Calculated properties

| crystal | method | remark | result |
|---|---|---|---|
| a-La–Al–Hf–O (13.2 at.% La, 12.4 at.% Al, 12 at.% Hf and 62.4 at.% O) | r2SCAN+rVV10 | a learned potential made the glass | Born effective charge averaged over Al atoms 2.81 e; Born effective charge averaged over Hf atoms 4.64 e; Born effective charge averaged over La atoms 4.11 e; Born effective charge averaged over O atoms -2.32 e |
| a-SnGeSiTe (atomic ratio Sn:Ge:Si:Te = 13:13:11:63) | r2SCAN+rVV10 | a learned potential made the glass | specific heat capacity in the harmonic approximation at 500 K 0.227 J/g·K; specific heat capacity in the harmonic approximation at 600 K 0.228 J/g·K |
| a-B–Ca–Si–O (28.2 at.% B, 8.6 at.% Ca, 4.1 at.% Si and 59.1 at.% O) | r2SCAN+rVV10 | a learned potential made the glass | clamped-ion relative permittivity 2.45; static dielectric constant 5.78 |
| a-Si–Ca–O–N (29.9 at.% Si, 7.9 at.% Ca, 51 at.% O and 11.2 at.% N) | r2SCAN+rVV10 | a learned potential made the glass; this method failed its lab check; its conductivities tend to be low | κ$_{AF}$ at 100 K 0.419 W/m·K; κ$_{AF}$ at 150 K 0.588 W/m·K; κ$_{AF}$ at 200 K 0.705 W/m·K; κ$_{AF}$ at 250 K 0.789 W/m·K; κ$_{AF}$ at 400 K 0.939 W/m·K; κ$_{AF}$ at 500 K 0.993 W/m·K |
| a-Al–Hf–Sc–O–N (21.1 at.% Al, 16.4 at.% Hf, 4.6 at.% Sc, 30.7 at.% O and 27.2 at.% N) | r2SCAN+rVV10 | a learned potential made the glass | specific heat capacity in the harmonic approximation at 100 K 0.136 J/g·K; specific heat capacity in the harmonic approximation at 150 K 0.215 J/g·K; specific heat capacity in the harmonic approximation at 200 K 0.282 J/g·K; specific heat capacity in the harmonic approximation at 250 K 0.337 J/g·K; specific heat capacity in the harmonic approximation at 300 K 0.379 J/g·K; specific heat capacity in the harmonic approximation at 400 K 0.434 J/g·K |
| a-In–Zn–Ga–Sn–O (17 at.% In, 17 at.% Zn, 4.3 at.% Ga, 4.3 at.% Sn and 57.4 at.% O) | r2SCAN+rVV10 | a learned potential made the glass; this method failed its lab check; its conductivities tend to be low | κ$_{AF}$ at 100 K 0.456 W/m·K; κ$_{AF}$ at 150 K 0.594 W/m·K; κ$_{AF}$ at 200 K 0.687 W/m·K; κ$_{AF}$ at 250 K 0.750 W/m·K; κ$_{AF}$ at 400 K 0.844 W/m·K; κ$_{AF}$ at 500 K 0.872 W/m·K |
| amorphous Sb20Ag15Ge15Se50 | r2SCAN+rVV10 | a learned potential made the glass | specific heat capacity in the harmonic approximation at 500 K 0.271 J/g·K; specific heat capacity in the harmonic approximation at 600 K 0.272 J/g·K |
| amorphous Si88Mg6Sr6 oxide | r2SCAN | a learned potential made the glass | formation energy per atom -2.937 eV atom⁻¹ |